First-principles data

formula & symmetry & theory & remark & formation enthalpy [eV/atom] \\
\hline
Ta$_5$Ti$_2$C$_7$ & R$\bar{3}$m, no. 166 & DFT-PBEsol & - & -0.8 \\
Sc$_3$Zn$_2$Ga & P$\bar{3}$m1, no. 164 & PET-MAD-S 1.6 (machine-learned potential) & - & -0.5 \\
SrMgZn$_2$Ge$_2$ & P$\bar{3}$m1, no. 164 & PET-OMat-S (machine-learned potential) & - & -0.3 \\
HfW3C4 & C2/m & r2SCAN+SOC & doubtful: it includes the strain energy of another functional's geometry & -0.1 \\
Mn$_2$FeAl$_3$ & P4/mmm, no. 123 & DFT-r2SCAN & doubtful: it includes the strain energy of another functional's geometry & -0.2 \\
TiNb$_2$Cu & P4mm, no. 99 & PET-MAD-S 1.6 (machine-learned potential) & - & 0.0 \\
W$_2$Sn$_2$TeS$_7$ & P1, no. 1 & DFT-HSE06 & doubtful: it includes the strain energy of another functional's geometry & -0.2 \\
copper germanate & P2$_1$/c, no. 14 & DFT-r2SCAN & - & -1.3 \\